According to B3LYP, In₆WO₁₂ (space group No. 148) has a calculated E_g^dir of 4.055 eV.